Calculated properties

Compound, Symmetry, Case, Method, Remark, Result
YPd4Ga8, C2/m, "neutral Ga vacancy (14-fold site), 26-atom host supercell", DFT-PBEsol, -, D(E) averaged from about 0.4 eV below to about 0.4 eV above EF 0.385 states/eV per atom
Ti2Bi(100), I4/mmm, slab thickness = 6.1 Å, HISS, doubtful: it includes the strain energy of another functional's geometry, specific surface energy 1.40 J/m^2